Simulation summary

With PBEsol, we obtain for F_N in the TiN(001)/m-HfO₂(010)/TiN(001) stack with 3.7 excess O per nm² (outermost electrode layer at interface 1, site coordinated by 5 Ti, 9.4×10¹³ cm⁻²) (remark: one site in one model; not checked against measurements) a formation energy at the electrode's Fermi level (against F2 molecules and N2 molecules) of -1.96 eV.